Calculated properties

With LAK on r2SCAN geometries, we obtain for an In atom (neighbours O at 2.10, 2.15, 2.15, 2.18, 2.20 and 2.27 Å; nearest metal In at 3.17 Å; 4.59 Å from the defect) at an O vacancy holding one H (charge 0; as H on metal; the missing O was bonded to 1 In, 2 Ga and 1 Zn; nearest metals Ga at 1.8 Å, In at 1.9 Å, Zn at 2.6 Å, Ga at 2.6 Å and In at 3.6 Å) in amorphous InGaZnO_x (In/Ga/Zn molar ratio 1/2/1) (remark: not checked against measurements; a learned potential made the glass; the isotropic part lacks core polarization; this form is never the stable one in HSE06) an isotropic ¹¹⁵In hyperfine coupling of 77.8 MHz, a principal ¹¹⁵In hyperfine value (smallest in size) of 74.4 MHz, a principal ¹¹⁵In hyperfine value (middle in size) of 74.9 MHz and a principal ¹¹⁵In hyperfine value (largest in size) of 84.1 MHz.
With LAK on r2SCAN geometries, we obtain for a Ga atom (bonded to 4 O; 2.85 Å from the defect) at an O vacancy with one H 3.7 Å away (charge -1; as H on metal; the missing O was bonded to 1 In and 2 Ga; the metals nearest to the vacant site are In at 1.5 Å, In at 2.0 Å, In at 2.4 Å, In at 3.3 Å and Ga at 3.3 Å) in amorphous In-Ga oxide (In:Ga = 1:1) (remark: such values missed their lab check; a learned potential made the glass; it may ionize in a larger cell; metals trap two of the electrons, and in HSE06 such forms are almost never as stable as charge +1) a quadrupole coupling C_Q of ⁷¹Ga of -24.9 MHz.
Calculations on a Ga atom (bonded to 4 O; 2.62 Å from the defect) at interstitial H (charge +1; as a hydroxyl; nearest metals Ga at 2.4 Å, Zn at 2.4 Å, Ga at 2.6 Å, Ga at 3.1 Å and Ga at 3.3 Å) in amorphous Ga-Zn-O with Ga:Zn = 2:1 with r2SCAN (remark: such values missed their lab check; a learned potential made the glass) yield a quadrupole coupling C_Q of ⁷¹Ga of -13.0 MHz and a field-gradient asymmetry η of 0.88.
Calculations on an N atom (in C7H10NZr; bonded to 2 C and Zr, and to Zr of the surface) of the adsorbed product of the step O-Zr(C5H5)(NMe2)2* → O-Zr(C5H5)(NMeCH2)* + HNMe2 (earlier: ZrCp(NMe2)3 binds at O-H and loses NMe2 as HNMe2) on monoclinic ZrO$_{2}$($\bar{1}$11) hydroxylated to 4.5 bridged OH groups/nm² (0.75 nm⁻² coverage) with r2SCAN+rVV10 (remark: the product may have lower forms) yield a bond length N-C of 1.46 Å, a bond length N-Zr of 2.20 Å, a bond length N-Zr (to the surface) of 2.29 Å and a height above the adsorbate-free surface's top heavy atom of 1.1 Å.
Calculations on a Si atom (bonded to 4 O at 1.61 to 1.74 Å and 1 H at 1.62 Å; bonded to the added H; 0.5 Å into the amorphous SiO2 from the interface) at interstitial H (charge -1; 0.4 Å into the amorphous SiO2 from the interface) in a stack of orthorhombic Hf$_{0.5}$Zr$_{0.5}$O$_{2}$(100)/amorphous SiO$_{2}$ stack with PBEsol ΔSCF on HSE06 geometries (remark: atoms' shifts narrowly missed their lab check; one small model of the interface; the alloy is an ordered stand-in; the frozen core made Si's shifts 12% too large in test molecules) yield an initial-state part of the Si 2p shift (relative to the mean line inside the amorphous SiO2 without the defect) of -0.57 eV and a final-state (screening) part of the Si 2p shift (relative to the mean line inside the amorphous SiO2 without the defect) of -0.75 eV.
With r2SCAN+rVV10, we obtain for a 6-layer stack of WS2 in AbA BcB CaC AbA CaC AbA stacking (sites lettered from the bottom, anions in capitals) (remark: not checked against measurements) a share of the valence band maximum on layer 6 from the bottom of 5 %, a conduction band minimum relative to the vacuum above (at K) of -4.151 eV, a share of the conduction band minimum on layer 1 from the bottom of 100 %, a share of the conduction band minimum on layer 2 from the bottom of 0.00 %, a share of the conduction band minimum on layer 3 from the bottom of 0.00 % and a share of the conduction band minimum on layer 4 from the bottom of 0.00 %.
With r2SCAN+rVV10, we obtain for a surface In atom (bonded to 3 P, and to Cl of the adsorbate; 0.3 Å below the adsorbate-free surface's top heavy atom) beside the adsorbed product of the step TiCl4 → TiCl3* + Cl* on clean InP(110) (0.68 nm⁻² coverage) (remark: the product may have lower forms) a shortest bond length In-P of 2.51 Å, a longest bond length In-P of 2.70 Å and a bond length In-Cl (to the adsorbate) of 2.38 Å.
Calculations on a gold atom occupying an yttrium lattice site in YAG (yttrium aluminum garnet) with HSE06 (remark: spin-orbit coupling matters here, and is left out; less sure for a partly filled d or f shell; the carriers may be the host's own; a charge may not be stable; the host's gap may be too narrow) yield a transition level above valence band (+2/+1) of 0.37 eV and a transition level below conduction band (+2/+1) of 5.92 eV.
With HSE06, we obtain for an interstitial O2 molecule in amorphous In-Ga oxide (In:Ga = 1:5) (at a site beside a void where it rests at charge 0 as a triplet O2 molecule, with O bonded to no metal, and O bonded to no metal) (remark: a learned potential made the glass; not checked against measurements, and a related check on crystals missed; one site in one model) a transition level below conduction band (0/-2) of 0.93 eV, a transition level below conduction band (0/-1) of 1.19 eV and a transition level below conduction band (-1/-2) of 0.67 eV.
Calculations on a Zn atom (bonded to 4 O; 3.98 Å from the defect) (the lower in coupling of 2 such) at an O vacancy holding one H (charge -1; as H on metal; the missing O was bonded to 1 Ga and 2 Zn; nearest metals Zn at 1.2 Å, Zn at 1.8 Å, Ga at 1.9 Å, Zn at 3.3 Å and Ga at 3.8 Å) in InGaZnO$_{4}$ in a low-density amorphous state at 5.53 g/cm³ with LAK on r2SCAN geometries (remark: such values missed their lab check; a learned potential made the glass; it may ionize in a larger cell; metals trap two of the electrons, and in HSE06 such forms are almost never as stable as charge +1) yield a quadrupole coupling C_Q of ⁶⁷Zn of -21.4 MHz.
Calculations on diffusion of the pair of substitutional Cl and a vacancy on Al sites along the (112)[1-10] symmetric tilt grain boundary in θ-CuAl2 with PBEsol (remark: not checked against measurements; a path might leave an antisite behind; a lower path may exist) yield a migration barrier (along [1-10]) of 1.55 eV, a migration barrier (along [11-1]) of 1.42 eV, a migration barrier in the easiest direction minus the bulk's of 0.27 eV and a migration barrier in the easiest direction minus the bulk's, plus the segregation energy of -0.82 eV.
Calculations on the ligand transfer F* + NbCl5 → Cl* + NbFCl4, which hands Cl to a top Ga atom (originally bonded to 5 F) on GaF$_{3}$(01$\bar{1}$2) at its fivefold site (2.01 nm² surface cell) with RPBE//r2SCAN+rVV10 (remark: not checked against measurements; the ligand ends on another atom) yield a reaction energy (from the separated reactants to the separated products) of -0.38 eV.
With rev-vdW-DF2, we obtain for interstitial C in the subsurface of Ni/Si-terminated NiSi(010) (axes b < a < c, 1.7 C atoms/nm², most stable site 2.15 to 4.3 Å deep) (remark: metastable, as a structure with a displaced host atom lies lower) a vibrational frequency of C in the fixed host (lowest of three modes) of 497 cm⁻¹, a vibrational frequency of C in the fixed host (middle of three modes) of 584 cm⁻¹ and a vibrational frequency of C in the fixed host (highest of three modes) of 692 cm⁻¹.
Calculations on the aqueous oxidation of the Si-H bond of Si-H at a corner of a ten-atom cage cut from silicon and capped with H, as on a (111) face (a cluster model of silicon) by ClO⁻ (3 further explicit waters, etchant at 1 mol/L, an alternative to the lowest path found, one-step oxidation) with ωB97M-V/SMD//B3LYP-D4 (remark: this method missed its lab check; only the oxidant's O transfer was searched, and its Cl transfer may be much faster) yield a Gibbs energy barrier at 25 °C (largest rise from the reactants or any minimum reached first) of 101.4 kJ/mol.
Calculations on CH$_{3}$CHCH$_{2}$ on Al/Ru-terminated RuAl(110) with detailed balance with unit sticking on rev-vdW-DF2 (remark: this method missed its lab check on binding energies) yield a log10 of the desorption rate constant in s⁻¹ (200 °C) of 3.2, a log10 of the desorption rate constant in s⁻¹ (300 °C) of 5.6 and a log10 of the desorption rate constant in s⁻¹ (400 °C) of 7.3.
With ωB97M-V/C-PCM//B3LYP-D4, we obtain for aqueous etching of the Si-P bond in a Si(OH)$_{3}$-PH$_{2}$ cluster modelling P-doped silicon by anionic HF$_{2}$⁻ (associative attack at 1 molar etchant, with 3 more water molecules included explicitly) (remark: this method missed its lab check) a Gibbs energy of the product complex relative to the separated reactants (25 °C) of -85.0 kJ/mol.
Calculations on gaseous BBrI2 (name: bromodiiodoborane) with G0W0@ωB97X-D3(BJ)//ωB97X-D3(BJ) yield a binding energy of occupied level 7 (counted from the highest, with levels of like energy grouped) of 13.5 eV and a binding energy of occupied level 8 (counted from the highest, with levels of like energy grouped) of 16.2 eV.
With HSE06 on r2SCAN geometries, we obtain for an In atom (bonded to 6 O at 2.09 to 2.44 Å) in amorphous InGaZnO_x (In/Ga/Zn molar ratio 3/2/1) (defect-free, melt-quenched sample 4) (remark: such values missed their lab check, which had only other elements; a learned potential made the glass) a quadrupole coupling C_Q of ¹¹⁵In of -192 MHz.
With HSE06 ΔSCF on r2SCAN geometries, we obtain for a defect pair of a missing oxygen atom and an aluminum atom occupying a lanthanum lattice site in A-lanthanum(III) oxide (charge 0, on the O site with 4 La at 2.37 to 2.45 Å, atom: O with 1 Al at 1.84 Å and 3 La at 2.49 to 2.57 Å, 1.8 Å from the defect) (remark: such values missed their lab check) a core-level O 1s binding-energy shift (relative to the same site in the perfect crystal) of 0.15 eV and a core-level O 1s binding-energy shift (relative to the mean over O's sites in the perfect crystal) of 0.28 eV.
Calculations on a defect pair of the oxygen self-interstitial and a zirconium atom occupying a silicon lattice site in α-quartz silicon dioxide in P3$_{2}$21 (μ$_{tot}$(q = +2) = 2 μB, μ$_{tot}$(q = +1) = 1 μB) with r2SCAN (remark: it has rearranged away from the named sites; one vibration describes it poorly; such values missed their lab check) yield an effective phonon energy (charge +2, along the +2/+1 configuration coordinate) of 24 meV, a Huang Rhys factor (charge +1, from the geometry of charge +2) of 52 and an effective phonon energy (charge +1, along the +2/+1 configuration coordinate) of 29 meV.
Calculations on a defect pair of interstitial hydrogen and a titanium atom occupying an aluminum lattice site in aluminum nitride (AlN) (M$_{tot}$ = 1 μ_B at q = +1, M$_{tot}$ = 0 μ_B at q = 0, metastable state at q = +1) with HISS (remark: one charge is never the lowest (negative U); such barriers missed their lab check, and real ones can be far lower) yield a classical capture barrier from the configuration-coordinate curves (electron capture at charge +1) of 2.13 eV, a classical capture barrier from the configuration-coordinate curves (hole capture at charge 0) of 0.09 eV and a Marcus capture barrier (hole capture at charge 0) of 0.02 eV.
With transition-state theory with Eckart tunneling on ωB97M-V//ωB97X-D3(BJ), we obtain for the gas-phase ligand exchange Ir(acac)(cod) + AlI3 → Ir(cod)I + Al(acac)I2 (acac: acetylacetonate, cod: 1,5-cyclooctadiene) (remark: not checked against measurements; overstated, as the saddle lies below the reactants; the pair may be trapped as a complex) a log10 of the reaction probability per collision (100 °C, high-pressure limit) of 0.0, a log10 of the reaction probability per collision (200 °C, high-pressure limit) of -0.1, a log10 of the reaction probability per collision (300 °C, high-pressure limit) of -0.8 and a log10 of the reaction probability per collision (400 °C, high-pressure limit) of -1.7.
With HSE06 on r2SCAN geometries, we obtain for an In atom (neighbours O at 2.05, 2.09, 2.14, 2.18, 2.23 and 2.26 Å; nearest metal In at 3.06 Å; 2.78 Å from the defect) at interstitial H (charge +1; as a hydroxyl; nearest metals Zn at 2.5 Å, In at 2.7 Å, In at 2.8 Å, In at 2.8 Å and In at 3.4 Å) in amorphous In-Ga-Zn oxide (In:Ga:Zn = 10:1:1) (remark: such values missed their lab check, which had only other elements; a learned potential made the glass) a quadrupole coupling C_Q of ¹¹⁵In of 234 MHz and a field-gradient asymmetry η of 0.46.
With r2SCAN, we obtain for the recoil ejection of H from the surface of aminated m-HfO$_{2}$(001) (μ-NH$_{2}$: 3.8 per nm², μ-OH: 3.8 per nm²) (momentum imparted along the outward normal to the topmost atom, H, held to the surface by 1 H-N bond, 1.06 nm² surface cell at 0 K) (remark: not checked against measurements) a frozen-atom removal energy (to take neutral H far away with every atom frozen) of 5.09 eV.